Computed values

| Formula | Case | Functional | Remark | Elastic constant C44 [GPa] | Elastic constant C55 [GPa] | Elastic constant C66 [GPa] |
|---|---|---|---|---|---|---|
| Pca2₁ ZrO<sub>2</sub> with 3.12% Al on cation sites and 1.56% F on anion sites | zero external stress, one Zr<sub>31</sub>AlO<sub>63</sub>F SQS supercell, one domain, index 1 for the long axis and 3 for the polar axis, pointing along P relative to fluorite | HSE06 | not checked against measurements | 86 | 74 | 112 |
| polar orthorhombic ZrO<sub>2</sub> (space group Pca2_1) with 3.12% of the cations replaced by Ga and 3.12% by Ta | zero external stress, one Zr<sub>30</sub>GaTaO<sub>64</sub> SQS supercell, one domain, index 1 for the long axis and 3 for the polar axis, pointing along P relative to fluorite | LDA | not checked against measurements | 82 | 89 | 124 |
| vacancy-compensated Mn-doped Pca2₁ Hf<sub>0.5</sub>Zr<sub>0.5</sub>O<sub>2</sub>, Mn on 9.38% of cation sites and vacancies on 4.69% of O sites | zero external stress, one Zr<sub>15</sub>Hf<sub>14</sub>Mn<sub>3</sub>O<sub>61</sub> SQS supercell, one domain, index 1 for the long axis and 3 for the polar axis, pointing along P relative to fluorite | LDA | not checked against measurements; the gap is narrow, which makes responses unsure | 64 | 63 | 91 |
| ferroelectric Pca21-phase HfO<sub>2</sub> with uncompensated V_O (3.12% of O sites) | single-domain (001)-oriented film, 0% biaxial strain, Hf<sub>32</sub>O<sub>62</sub> supercell, axis 1 along the long axis, axis 3 along the polarization referenced to fluorite | LDA | not checked against measurements | 95 | 102 | 144 |